Crystal; Case; Theory; Remark; Transition level above valence band of bixbyite In2O3 (+2/+1) [eV]
near-interfacial N-on-O defect (H added) in Al2O3 (amorphous) on In2O3(001) (bixbyite); site in bixbyite In2O3, depth 2.5 Å, origin at interface 1; r2SCAN; "one site in one model; one charge is only metastable; the passivant doesn't stay bonded at the defect; its depth differs with its charge; the same calculation in HSE06 missed its lab check"; -0.35